WC-type NbN / PW91 (remark: doubtful: it includes the strain energy of another functional's geometry) / E$_{f}$ -1.20 eV per atom [expt.: NbN (phase not stated): formation enthalpy = -56.2 kcal/mol (298 K)]
FeCoO4 [P2/m], sheet, 1 layer / PBE+D3(BJ) / E$_{vac}$ − E$_{F}$ 7.47 eV
TiCu$_{2}$LiNaSe$_{4}$ [P$\bar{4}$2m] / PBE / electron effective mass 1.39 m₀
C15 LaMg$_{2}$, neutral La-site vacancy, 24-atom cell, La-rich / PBEsol / E$_{form}$ 1.95 eV
TiHfO$_{4}$ [Pc], (010)-oriented surface, 5.3 Å film / LAK (remark: doubtful: it includes the strain energy of another functional's geometry) / surface energy σ 0.75 J/m²
SnBa$_{2}$O$_{4}$, (001) slab, about 13 Å thick, with Sr for the outermost Ba / HSE06 / E$_{vac}$ − E$_{VBM}$ 5.61 eV
Li3N [P6/mmm] / LDA (VWN) / calculated largest E$_{g}$ near the Fermi energy 1.130 eV / calculated E$_{LUMO}$ − E$_{HOMO}$ 1.130 eV [expt.: band gap = 2.2 eV (300 K)]
α-quartz GeO$_{2}$, (0001)-oriented surface, 5.6 Å film / LDA / surface energy σ 1.98 J/m²